First-principles data

Q: What does r²SCAN+D3(BJ) give for an atomically thin sheet of trigonal Mg$_2$H$_2$O$_3$ (#164) (1-layer slab)?
A: The calculated smallest direct gap is 3.394 eV.

Task: estimate the HSE06 result for a (001) film of PbTe (about 10 Å thick, with Sn for the outermost Pb) (remark: doubtful: the step to a band edge, which was taken from another method's bands, may not hold here).
Answer: calculated smallest direct gap 0.721 eV